| crystal | space group | theory | result |
|---|---|---|---|
| Ba1 Hf1 O6 Sr1 Ti1 | Pmmm, No. 47 | DFT (PBE) | arithmetic mean of the Voigt and Reuss shear moduli 100.9 GPa; modulus of elasticity (Hill average) 250.8 GPa; max. Γ phonon freq. (computed cell) 761.5 cm⁻¹; Poisson's ratio (Voigt–Reuss–Hill average) 0.243; polycrystalline longitudinal elastic wave velocity v$_{l}$ 6.655 km s⁻¹; polycrystalline transverse sound velocity 3.876 km s⁻¹ |
| ordered Si$_{0.5}$Sn$_{0.25}$Ge$_{0.25}$ | P-4m2, No. 115 | r2SCAN meta-GGA | arithmetic mean of the Voigt and Reuss shear moduli 50.76 GPa; modulus of elasticity (Hill average) 123.3 GPa; formation energy referenced to the F-43m phases of SiSn and SiGe 40.02 meV atom⁻¹; Poisson's ratio (Voigt–Reuss–Hill average) 0.215; polycrystalline longitudinal elastic wave velocity v$_{l}$ 5.734 km s⁻¹; polycrystalline transverse sound velocity 3.455 km s⁻¹ |
| ordered GaSb$_{0.75}$As$_{0.25}$ | P-43m, No. 215 | CHGNet 0.3.0 (machine-learned potential) | arithmetic mean of the Voigt and Reuss shear moduli 6.65 GPa; modulus of elasticity (Hill average) 18.76 GPa; formation energy referenced to the F-43m phases of GaAs and GaSb -5.450 meV atom⁻¹; Poisson's ratio (Voigt–Reuss–Hill average) 0.410; theoretical Vickers hardness (H$_{v}$, empirical model) 1.004 GPa; polycrystalline longitudinal elastic wave velocity v$_{l}$ 2.879 km s⁻¹ |
| ordered TiSi$_{0.5}$Ge$_{0.5}$ | C2/m, No. 12 | PET-OMat-S (machine-learned potential) | arithmetic mean of the Voigt and Reuss shear moduli 43.76 GPa; modulus of elasticity (Hill average) 117.2 GPa; Poisson's ratio (Voigt–Reuss–Hill average) 0.339; polycrystalline longitudinal elastic wave velocity v$_{l}$ 5.839 km s⁻¹; polycrystalline transverse sound velocity 2.883 km s⁻¹; θ$_{D}$ from elastic constants 386.5 K |
| Al3 Cu1 Ni1 | P-3m1, No. 164 | SevenNet-l3i5 (machine-learned potential) | arithmetic mean of the Voigt and Reuss shear moduli 45.75 GPa; modulus of elasticity (Hill average) 122.9 GPa; elastic stiffness constant C$_{11}$ 188.9 GPa; elastic stiffness constant C$_{12}$ 108.2 GPa; elastic stiffness constant C$_{13}$ 85.17 GPa; elastic stiffness constant C$_{33}$ 243.1 GPa |
| Ge1 N4 Sn2 | I-42d, No. 122 | MACE-MPA-0 (machine-learned potential) | arithmetic mean of the Voigt and Reuss shear moduli 46.87 GPa; modulus of elasticity (Hill average) 124.2 GPa; max. Γ phonon freq. (computed cell) 693.4 cm⁻¹; Poisson's ratio (Voigt–Reuss–Hill average) 0.325; theoretical Vickers hardness (H$_{v}$, empirical model) 7.078 GPa |
| C3 Ge5 | P-43m, No. 215 | MACE-MPA-0 (machine-learned potential) | arithmetic mean of the Voigt and Reuss shear moduli 60.10 GPa; modulus of elasticity (Hill average) 162.0 GPa; max. Γ phonon freq. (computed cell) 538.0 cm⁻¹; mixing enthalpy (reference states: C and Ge, both in space group Fd-3m) 505.0 meV atom⁻¹; Poisson's ratio (Voigt–Reuss–Hill average) 0.348; theoretical Vickers hardness (H$_{v}$, empirical model) 9.075 GPa |
| ordered ZnS$_{0.8}$Te$_{0.2}$ | I-4m2, No. 119 | Stillinger-Weber (force field) | arithmetic mean of the Voigt and Reuss shear moduli 26.64 GPa; modulus of elasticity (Hill average) 72.60 GPa; elastic stiffness constant C$_{11}$ 159.6 GPa; elastic stiffness constant C$_{12}$ 62.00 GPa; elastic stiffness constant C$_{13}$ 67.60 GPa; elastic stiffness constant C$_{33}$ 99.34 GPa |